DFT results

compound	space group	system	method	surface energy [J/m2]
Sc4Sb3	I-43d	(310) face	r²SCAN+rVV10	1.10
ordered InSb0.5As0.5	P-4m2	(110) face	r²SCAN+rVV10	0.71
CaTm2Te4	P2/m	(111) face	r²SCAN+rVV10	0.48
YNiSn	Pnma	(210) face, treated as non-magnetic	r2SCAN	1.31
Fe3Co	P4/mmm	(210) surface	RPBE	2.33
L12 triiron aluminide	-	(100) face	r2SCAN	2.35
Sc3CO2	Immm	(103) face	r2SCAN	1.34
Hf3Se2	P63/mmc	(0001) face	r²SCAN+D4	1.48